{"compound": "Co8NiB2Si4", "space_group": "I-42m", "system": "neutral Co vacancy, 30-atom cell, from the pure elements", "method": "optB88-vdW", "remark": "doubtful: it includes the strain energy of another functional's geometry", "formation energy [eV]": 0.89}